Calculated properties

Crystal  System  Theory  Remark  log10 θ_mol,eq (fractional, non-reactive) at 250 °C
amorphous TiO2 with 4.1 OH per nm²  bis(2,4-dimethylpentadienyl)ruthenium adsorbed, 1.46 nm² cell, gas at 10 Pa  transition-state theory on r2SCAN+rVV10  not checked against measurements; one patch of a glass that a learned potential made  -2.3
bare Ru(0001)  tris(dimethylamino)silane adsorbed on a full inhibitor layer of aniline (bound by aniline → C6H6N* + ½ H2; 1.9 per nm²), 1.57 nm² cell, gas at 10 Pa  transition-state theory on optB88-vdW//r2SCAN+rVV10  not checked against measurements; with estimated vibrations  -5.0